First-principles data

crystal; symmetry; method; remark; E_form [eV atom⁻¹]
orthorhombic Mg2ThS4; Cmmm, #65; GGA-PBEsol; -; -1.54
Ge2Sb2O; Cmc21; GGA-PBEsol; -; -0.26
cubic AuBiIn; F-43m, #216; rSCAN; -; -0.06
trigonal Sn2PtS4Se2; P3m1, #156; HSE06+D3(BJ); doubtful: it includes the strain energy of another functional's geometry; -0.51
CdGeN2; I-4m2; GGA-PBEsol; -; 0.77
trigonal GaAl2PSb2; P3m1, #156; MS2; doubtful: it includes the strain energy of another functional's geometry; -0.22
Y2Mn3NiGe4; C222; r²SCAN; doubtful: the cell isn't fully relaxed; -0.58
Li2GeSe3; Imm2; LDA; -; -0.75